Computed values

When tetragonal Sc$_{5}$Al$_{3}$ (P4/mmm) is calculated with LDA, the density of states within about 0.2 eV of the Fermi level is 0.889 states/eV per atom. We ran PBEsol on the (010) surface plane of orthorhombic Pd$_{2}$Cu$_{3}$Ga$_{8}$ (Cmmm) (12.3 Å thick) (remark: doubtful) and found that its density of states within about 0.2 eV of the Fermi level is 0.284 states/eV per atom. We ran HSE06 on the (110) surface plane of monoclinic CoNi$_{2}$Sn$_{4}$ (C2/m) (7.6 Å thick) and found that its density of states within about 0.2 eV of the Fermi level is 0.494 states/eV per atom. We ran PBEsol on the (001) surface of Ti2VCN2 (I4/mmm) (12.7 Å film) and found that its density of states within about 0.2 eV of the Fermi level is 0.437 states/eV per atom. When the (100) surface plane of tetragonal MnPdNiGa (I-4m2) (3.8 Å thick) is calculated with MGGAC, the density of states within about 0.2 eV of the Fermi level is 0.507 states/eV per atom and the largest spin moment on one atom is 4.325 μB. When the (100) surface plane of monoclinic WMo$_{2}$Al$_{8}$ (C2/m) (13.5 Å thick) is calculated with r2SCAN, the density of states within about 0.2 eV of the Fermi level is 0.423 states/eV per atom. We ran PBEsol on hexagonal close-packed Ni and found that its density of states within about 0.2 eV of the Fermi level is 1.998 states/eV per atom, its mean Fermi velocity is 1.970 10⁵ m/s, its spin polarisation near the Fermi level is -83.21 % and its largest spin moment on one atom is 0.643 μB. When Ni (fcc, Fm-3m) is measured, the ordered moment is 0.6 μB (for Ni, 0 K, neutron diffraction). We ran mBEEF on the (100) surface plane of monoclinic Sr$_{2}$GaSbP (P2$_{1}$/m) (20.9 Å thick) and found that its density of states within about 0.2 eV of the Fermi level is 0.402 states/eV per atom. We ran HSE12s on tetragonal W$_{5}$Mo$_{3}$ (P4/mmm) (remark: doubtful) and found that its density of states within about 0.2 eV of the Fermi level is 0.391 states/eV per atom. When a (110) slab of RuCo$_{2}$Al (thickness ≈ 8 Å, Ga substituted for the outermost Al) is calculated with HSE06, the density of states within about 0.2 eV of the Fermi level is 0.329 states/eV per atom, the spin polarisation near the Fermi level is -17.57 % and the largest spin moment on one atom is 2.014 μB. When the (101) surface plane of tetragonal Ti$_{5}$CuAl$_{4}$ (P4/mmm) (8.3 Å thick) is calculated with PBEsol, the density of states within about 0.2 eV of the Fermi level is 1.129 states/eV per atom. When the (10-11) surface plane of rhombohedral Au$_{4}$InGa$_{2}$ (R-3m) (3.6 Å thick) is calculated with LDA, the density of states within about 0.2 eV of the Fermi level is 0.312 states/eV per atom. We ran PBEsol on the (11-20) surface of Mn3Fe4 (R3m) (4.9 Å film) (remark: not the ground state; doubtful) and found that its density of states within about 0.2 eV of the Fermi level is 1.286 states/eV per atom, its spin polarisation near the Fermi level is -5.19 % and its largest spin moment on one atom is 2.833 μB. We ran HSE06 on the (001) surface of Ti3MoPt (Cmcm) (6.6 Å film) and found that its density of states within about 0.2 eV of the Fermi level is 0.587 states/eV per atom. When the (110) surface plane of monoclinic Pd$_{2}$AuSn$_{4}$ (C2/m) (3.7 Å thick) is calculated with r2SCAN, the density of states within about 0.2 eV of the Fermi level is 0.626 states/eV per atom. We ran r2SCAN+rVV10 on the (101) surface plane of tetragonal Al$_{8}$Si (I4/mmm) (10.8 Å thick) (remark: doubtful) and found that its density of states within about 0.2 eV of the Fermi level is 0.367 states/eV per atom.